First-principles data

MgO, technetium atom occupying a magnesium lattice site, charge +2, spin 3/2, about Oh symmetry, nucleus: Mg with 6 O at 2.05 to 2.15 Å, 3.04 Å from the atom with the most spin, mean of 12 alike; DD-PBE0 on HSE06 geometries (remark: the isotropic part lacks core polarization); ²⁵Mg isotropic hyperfine coupling constant -0.49 MHz; anisotropic ²⁵Mg hyperfine coupling constant b (A∥ = a + 2b) -0.17 MHz